Calculated properties

S6SeSn4Te (Cm, No. 8) was studied in HSE06+D3(BJ), where its mixing energy relative to Sn2S3Se and Sn2S3Te in the C2/m structure equals 2.551 meV per atom.